{"compound": "Ge2Mo2TiZr", "space_group": "Pmn21", "method": "mBEEF", "near-Fermi-level density of states (DOS, window half-width ≈ 0.4 eV) [states/eV per atom]": 0.489}